{"formula": "magnesium thioaluminate", "sg": "Pc", "xc": "r2SCANh", "net magnetic moment μ [μ_B/atom]": 0.00}
{"formula": "tetradymite (Bi2Te2S)", "xc": "r2SCAN+D4", "net magnetic moment μ [μ_B/atom]": 0.00}